Calculated properties

r²SCAN+SOC run on monoclinic Ir3Cu in C2/m, no. 12, point defect V_Cu[0], Ir-rich limit, 36-atom supercell (remark: doubtful: it includes the strain energy of another functional's geometry) finished: formation energy = 1.5 eV
GGA-PBEsol run on monoclinic Ba2AlTe4 in P21/m, no. 11, point defect V_Al[0], relative to the pure elements, supercell of 28 atoms (remark: doubtful) finished: formation energy = 3.3 eV
SevenNet-0 (machine-learned potential) run on rhombohedral Ti3CrN4 in R-3m, no. 166, point defect V_Ti[0] (site 2 of 2), relative to the pure elements, supercell of 32 atoms finished: formation energy = 3.5 eV
PET-OMAD-S (machine-learned potential) run on Ti3ZnN in P63/mmc, neutral N-on-Zn antisite, 30-atom cell, from the pure elements finished: formation energy = -0.4 eV
r²SCAN run on orthorhombic In7NP6 in Imm2, no. 44, point defect V_In[0] (site 3 of 4), relative to the pure elements, supercell of 28 atoms finished: formation energy = 4.8 eV
HSE run on orthorhombic AuAg4Al in Cmmm, no. 65, point defect Au_Al[0], relative to the pure elements, supercell of 36 atoms (remark: doubtful: it includes the strain energy of another functional's geometry) finished: formation energy = 0.3 eV
PET-OMAD-S (machine-learned potential) run on rhombohedral HfInSe2 in R3m, no. 160, point defect V_Se[0] (site 1 of 2), relative to the pure elements, supercell of 28 atoms finished: formation energy = 3.5 eV
PET-MAD-S 1.6 (machine-learned potential) run on triclinic Sr2AlGeAs in P-1, no. 2, point defect V_Al[0], relative to the pure elements, supercell of 30 atoms finished: formation energy = 1.1 eV